First-principles data

With r2SCAN+rVV10, we obtain for a Si atom (in Br3Si; bonded to 3 Br, and to O of the surface) of reacted SiBr4 (split into Br3HOSi (with OH from the slab, with no bond to the surface) and Br (on Al)) on a-Al2O3 functionalized with OH at 7.2 groups/nm² (areal coverage of 0.90 per square nanometer) (remark: one small patch, and a learned potential made the glass; the surface is metastable, as it has a lower form; other products may be lower) a shortest bond length Si-Br of 2.19 Å, a longest bond length Si-Br of 2.23 Å, a bond length Si-O (to the surface) of 1.59 Å and a height above the adsorbate-free surface's top heavy atom of 1.0 Å.